First-principles data

At the optB86b-vdW level, SeS [P1] (P1 order with 67% unlike pairs) (remark: doubtful: it includes the strain energy of another functional's geometry) shows an energy relative to the C2 ordering with 100% unlike pairs of -10.73 meV per atom.